Calculated properties

SrCaI4 (P2/m, No. 10) by rVV10 → calculated band gap 3.2 eV
Ag2SnSe3 (Imm2, No. 44), (010) facet, 18.9 Å thick film by HSE06 (remark: doubtful) → calculated band gap 0.3 eV; vs measured: bulk Ag2SnSe3 (phase not stated): band gap 0.81 eV (293 K, photoelectric gap, photoconductivity)
Nb2Co2GaSb (I-42d, No. 122), (110) facet, 6.1 Å thick film by PBEsol → calculated band gap 0.0 eV
NbW4 (C2/m, No. 12), (110) facet, 4.2 Å thick film by SCAN+rVV10 → calculated band gap 0.0 eV
AuCuIn, (001) surface slab, approximately 14 Å thick, indexed in the unit cell of the ordered structure by HSE06 → calculated band gap 0.0 eV
TaNb2Si6 (C222, No. 21), (001) facet, 13.1 Å thick film by r2SCAN → calculated band gap 0.0 eV
beta-beryllium monoxide by B3PW91 → calculated band gap 9.5 eV; vs measured: BeO (P63mc): band gap 10.6 eV
Ti6In2N (Fm-3m, No. 225), (111) facet, 19.1 Å thick film by r2SCAN → calculated band gap 0.0 eV
K2RuCl4Br2 (I4/mmm, No. 139) by r²SCAN+D3(BJ)-ATM → calculated band gap 0.0 eV
HfNb2Ge, (001) surface slab, ca. 8 Å thick, in the ordered crystal's own setting, outermost Nb sites occupied by V by HSE06 → calculated band gap 0.0 eV
Cu3AgHg2Si2S8 (P1, No. 1) by r²SCANh → calculated band gap 1.5 eV
HfVGa (P4/nmm, No. 129), (100) facet, 3.7 Å thick film by HSE06 → calculated band gap 0.0 eV
Sc2V2O7 (C2/m, No. 12) by HSE06 (remark: doubtful: the cells may differ in a second way, such as a distortion that only some of them made, so their differences needn't come from the stated change) → calculated band gap 1.3 eV
trinickel boride (I-4, No. 82) by HSE06 → calculated band gap 0.0 eV; vs measured: Ni3B (Pnma): band gap 0 eV (a metal, no gap)
SrAg5In (I-4m2, No. 119), (100) facet, 10.8 Å thick film by HSEsol → calculated band gap 0.0 eV
YZnGa3, (100) surface slab, ~8 Å thick, outermost Ga replaced by Sn by HSEsol → calculated band gap 0.0 eV